DFT results

r²SCAN predicts that Na2PbP4O12 (P4/nbm) has an O 2p orbital occupancy per atom of 5.0 and a centroid of the occupied O 2p PDOS (E_VBM = 0) of -3.02 eV.
r²SCAN predicts that La3Ag2Ga3 (Cmcm) has a Ga–Ga nearest-neighbor distance of 2.53 Å, a dNN(Ag–Ga) of 2.70 Å, a dNN(La–Ga) of 3.16 Å and a dNN(La–Ag) of 3.19 Å.